* a-InGaZnO₄, Ga atom (neighbours O at 1.81, 1.83 and 1.83 Å; nearest metal Zn at 2.54 Å; 2.81 Å from the defect) with the most spin in its sphere at an O vacancy holding one H (charge 0; as H on metal; the missing O was bonded to 1 Ga and 2 Zn; nearest metals Zn at 1.9 Å, Ga at 1.9 Å, Zn at 2.2 Å, Ga at 2.8 Å and Zn at 2.9 Å): HSE06 on r2SCAN geometries (remark: a learned potential made the glass; the structure isn't a minimum in HSE06; this form is never the stable one in HSE06) net s spin on the atom (in its PAW sphere) 0.051 electrons, net p spin on the atom (in its PAW sphere) 0.099 electrons, net d spin on the atom (in its PAW sphere) 0.021 electrons